At the HSE06 hybrid DFT level, Fr4ZrTe4 in Fmm2 shows a length of lattice vector a of 11.21 Å, a lattice constant b of 11.21 Å, a lattice parameter c of 15.62 Å, a volumetric mass density of 5.058 g/cm3, an average distance from each atom to its closest neighbor of 3.292 Å and an average bond length from Zr to its 4 closest atoms of 2.744 Å.

At the r2SCAN meta-GGA level, TaCuAl6 in P4/mmm shows a length of lattice vector a of 3.883 Å and a lattice parameter c of 8.080 Å.